Simulation summary

## Sc1 Zr8 (P6/mmm, hexagonal), (10-10) surface plane, thickness t = 7.4 Å
r²SCAN results
electronic DOS in a window of about ±0.2 eV centered on the Fermi energy: 1.656 states/eV per atom

## tavorite LiFeSO$_4$F, vanadium atom occupying a S lattice site, 1/4 substitution
r²SCAN results
cell parameter a: 5.210 Å
cell length b: 5.453 Å
cell parameter along the c axis: 7.327 Å
average of the 4 shortest interatomic distances from the doping site: 1.711 Å
ΔV$_{atom}$/V$_{atom}$: 1.465 %

## Ba1 Ni9 Sc2 (R-3m, rhombohedral)
GGA-PBEsol results
E$_f$: -0.24 eV per atom

## C1 Ge6 Si1 (R3m, rhombohedral), (11-20) surface plane, thickness t = 9.5 Å
GGA-PBEsol results
electronic DOS in a window of about ±0.2 eV centered on the Fermi energy: 0.231 states/eV per atom